Computed values

r2SCAN+rVV10 on rescaled r2SCAN geometries predicts that C bound to the B vacancy in ZrB2 (P6/mmm, hexagonal) (remark: not checked against measurements) has a log₁₀(N_vac/N_host) for a trapped C fraction of 0.5 at T = 100 °C of -82.3, a log₁₀(N_vac/N_host) for a trapped C fraction of 0.5 at T = 400 °C of -45.7 and a log₁₀(N_vac/N_host) for a trapped C fraction of 0.5 at T = 800 °C of -28.8.